Task: estimate the WC result for phosphorus substituting for sulfur (P_S) (next to 4 Hg) in Hg3ZnS2Se2 in Pmm2 (1 in 8) (remark: doubtful: it includes the strain energy of another functional's geometry).
Answer: substitutional energy 1.38 eV

Task: estimate the r²SCAN result for lead substituting for scandium (Pb_Sc) in Lu2ScAlO6 in R3 (1 in 4).
Answer: substitutional energy 8.07 eV

Q: What does GGA-PBEsol give for arsenic substituting for silicon (As_Si) (next to 6 Pd and 3 Sc) in ScHfPd4Si2 in Amm2 (1 in 8)?
A: The substitutional energy is 0.37 eV.

Task: estimate the r²SCAN result for gallium substituting for silicon (Ga_Si) (site 3 of 3) in Sc2CoPt3Si4 in P-4m2 (1 in 16).
Answer: substitutional energy 0.78 eV

Task: estimate the r²SCAN result for silver substituting for copper (Ag_Cu) in stannite-type Cu2HgSnSe4 (1 in 8).
Answer: substitutional energy 0.22 eV

Q: What does MACE-MPA-0 (machine-learned potential) give for P substituting for S in Ag2In2STe3 in C2 (1 in 4)?
A: The substitutional energy is 0.97 eV.

Task: estimate the SOGGA11 result for platinum substituting for mercury (Pt_Hg) in Hg2Mo2O7 in P2/c (1 in 8) (remark: doubtful: it includes the strain energy of another functional's geometry).
Answer: substitutional energy 2.63 eV

Task: estimate the GGA-PBEsol result for strontium substituting for calcium (Sr_Ca) (14-fold site) in Ca9Sn3O2 in P-3m1 (1 in 18).
Answer: substitutional energy 0.27 eV

Task: estimate the GGA-PBEsol result for V substituting for Ti in LaTiAlGe2 in I-4m2 (1 in 5).
Answer: substitutional energy 0.92 eV

Task: estimate the AM05 result for chlorine substituting for iodine (Cl_I) (3-fold site) in strontium iodide in Pbca (1 in 16).
Answer: substitutional energy -0.78 eV

Q: What does GGA-PBEsol give for selenium substituting for oxygen (Se_O) (next to 1 W) in wolframite-type magnesium tungstate (1 in 16)?
A: The substitutional energy is 5.22 eV.

Q: What does GGA-PBEsol give for manganese substituting for chromium (Mn_Cr) in CrAl3 in I4/mmm (1 in 8)?
A: The substitutional energy is -0.42 eV.

Task: estimate the WC result for gallium substituting for aluminum (Ga_Al) in CrCuAl in P4/nmm (1 in 8) (remark: doubtful: it includes the strain energy of another functional's geometry).
Answer: substitutional energy 0.33 eV

Q: What does r2SCAN+D3(BJ) give for Bi substituting for Te (site 5 of 5) in Zr4SnSe5Te5 in P3m1 (1 in 15)?
A: The substitutional energy is 1.86 eV.

Q: What does r2SCAN+rVV10 give for chromium substituting for silicon (Cr_Si) (site 3 of 3) in 6H-silicon carbide in P63mc (1 in 24)?
A: The substitutional energy is 2.49 eV.

Q: What does r²SCAN give for N substituting for O in Sn2OF5 in C2/m (1 in 4)?
A: The substitutional energy is 4.65 eV.